Computed values

## [Fe(C3H2O4)(H2O)4]⁺ cation in water, octahedral, sextet, ligand bound by 2 carboxyl O; ligand, in any protonation state: malonate
B3LYP-D4/C-PCM with 12 explicit outer waters results
average Fe–O(carboxyl) bond length: 1.962 Å
average Fe–OH₂ bond length: 2.070 Å
nHB donated to outer-shell waters: 8
total number of HBs accepted from the outer solvating waters: 3